crystal & symmetry & functional & remark & result \\
\hline
Sn$_2$SiGe$_3$ & P3m1, No. 156 & PET-MAD-S 1.6 (machine-learned potential) & - & elastic stiffness c44 27.95 GPa; Voigt-Reuss-Hill Poisson ratio ν$_{VRH}$ 0.279; Vickers hardness H$_V$ from an empirical formula 4.487 GPa; aggregate compressional wave velocity V$_P$ 4.369 km/s; isotropic aggregate V$_S$ 2.421 km/s; Debye temperature from elastic constants 269.7 K \\
Y$_2$Au$_2$S$_3$O & Pm, No. 6 & r²SCAN & doubtful: it relaxed to a cell whose proportions differ from the given one's by over 8% & volume per atom 22.5 Å3/atom \\
ordered Sc$_{0.375}$In$_{0.375}$Al$_{0.125}$Ga$_{0.125}$N & P2/m, No. 10 & PET-OMat-S (machine-learned potential) & - & bulk modulus B 179 GPa \\
In$_2$Al$_2$PBi$_3$ & P$\bar{4}$m2, No. 115 & HSE & - & calculated E$_g$ 0.00 eV \\